rev-vdW-DF2 predicts that an ordered monolayer of the aminosilane C12H29NSi (O-H* + R-SiMe2(NMe2) → O-SiMe2R* + HNMe2, R = octyl) on α-quartz SiO2(0001) surface with a geminal silanol density of 9.7 nm⁻² (surface density 2.44 molecules per nm², 2 in each cell) has a number of gauche dihedrals in the tail chains of 0 per cell, an average number of molecule–surface bonds of 1 per molecule and a mean molecule–substrate silicon–oxygen bond distance of 1.70 Å.
rev-vdW-DF2 gives an ordered monolayer of the carboxylic acid C13H23F3O2 (R-COOH → RCOO* + ½ H2, R = 12,12,12-trifluorododecyl) on clean Ru(0001) (surface density 3.17 molecules per nm², 1 in each cell) a number of gauche dihedrals in the tail chains of 0 per cell, an average number of molecule–surface bonds of 2 per molecule and a mean molecule–substrate oxygen–ruthenium bond distance of 2.09 Å.